DFT results

* NbTiVSi6 (Fmm2, No. 42): PBEsol volume 13.7 Å³ per atom
* ordered Mg0.2Cd0.8Te (R3m, No. 160), +1.5% [1-100] uniaxial strain: r2SCAN+rVV10 volume 34.5 Å³ per atom